| compound | symmetry | case | theory | remark | ΔE_f [eV] |
|---|---|---|---|---|---|
| FeCl4 | Cmmm | neutral Cl vacancy (1-fold site), 40-atom cell, Fe-rich | r²SCAN+rVV10 | doubtful: it includes the strain energy of another functional's geometry | -1.16 |
| Pb2SnSe2Te | P-3m1 | neutral Pb vacancy, 24-atom cell, from the pure elements | DFT (r2SCAN) | - | 1.37 |
| La2Ir4ZnGe3 | P-4m2 | neutral H interstitial, 30-atom host supercell, chemical potentials taken from the elemental phases | mBEEF | doubtful: it includes the strain energy of another functional's geometry | 0.23 |
| LiMgFeO3 | C2 | neutral vacancy on the Fe sublattice, 36-atom host supercell, chemical potentials taken from the elemental phases | mBEEF | doubtful: it includes the strain energy of another functional's geometry | 3.97 |
| cesium hexachlorostannate | P-3m1 | neutral vacancy on the Cl sublattice, 27-atom host supercell, chemical potentials taken from the elemental phases | hybrid DFT (HSE06) | - | 2.16 |
| WRh3 | C2/m | neutral vacancy on the Rh sublattice (site 2 of 3), 32-atom simulation cell, Rh-rich chemical potentials | PET-OMat-S (machine-learned potential) | - | 2.77 |
| La3IrAu | Cmcm | neutral Ir-on-La antisite (4-fold site), 30-atom host supercell, chemical potentials taken from the elemental phases | SevenNet-l3i5 (machine-learned potential) | - | 2.18 |
| Hf3Cu2Zn3 | P-62m | neutral vacancy on the Cu sublattice, 24-atom host supercell, chemical potentials taken from the elemental phases | MACE-MPA-0 (machine-learned potential) | doubtful: it relaxed to a cell whose proportions differ from the given one's by over 8% | 0.69 |